PBEsol at r2SCAN's lattice run on hafnium zirconate (Pc, monoclinic), pair made of a Ti-for-Hf substitution and interstitial H, polar orthorhombic phase, Hf and Zr in alternate (001) planes, charge 0, C1 symmetry, local vibrational mode: the highest of 3, mainly a stretch of O-H finished: harmonic frequency = 3426 cm^-1